First-principles data

At the DFT (PBEsol) level, the (11-20) surface plane of ordered Zr0.5Ti0.5C (R-3m, No. 166) (8.0-Å-thick slab) shows an E_vac − EF of 3.75 eV.

At the DFT-LDA level, thortveitite-type scandium disilicate shows an average ε∞ of 3.598.